crystal  case  method  remark  mean length of the stretching bonds [Å]
α-cristobalite SiO2(101) with 4.9 single silanols per nm²  band of the C-C stretch of CH bonded to two C (mixed with the bend of CH bonded to two C; the 3rd highest in wavenumber of 4 such; one mode per cell) at the reacting site after the step O-H* + SiPh(OMe)3 → O-SiPh(OMe)2* + MeOH, 1.6 nm² cell  DFT (PBEsol)  another conformer than in r2SCAN+rVV10; the product may have lower forms  1.403